- a-SiO2 with a surface fluorine concentration of 4.1 at./nm², etch step (*O)SiF3 + HF(g) + HF(g) → *OH + HF(g) + SiF4(g) (HF breaking the last Si-O back bond, with a second HF as the proton's relay; once the site has reacted with 2 HF), initial d(Si-F) = 1.56, 1.57, 1.57 Å and d(Si-O) = 1.60 Å at the reacting Si, 1.60 Å bond broken, cell area 1.45 nm²: r2SCAN+rVV10 (remark: one patch of a glass that a learned potential made; one site of one small amorphous model; the surface is metastable, as it has a lower form) Si-F distance at the transition state (a bond that the reaction forms) 1.83 Å, F-H distance at the transition state (a bond that the reaction forms) 1.15 Å, O-H distance at the transition state (a bond that the reaction forms) 1.24 Å, F-H distance at the TS (shorter of the two bonds cleaved) 1.13 angstrom, F···H distance in the TS, longer of the two bonds that break 1.15 angstrom, scissile Si–O bond length in the transition structure 1.73 angstrom